Calculated properties

[DFT (r2SCAN)] Ta5Zr (#65): real dielectric function ε_1(633 nm) = -6.7, absorptive part ε_2 of the complex permittivity for 633 nm light = 6.8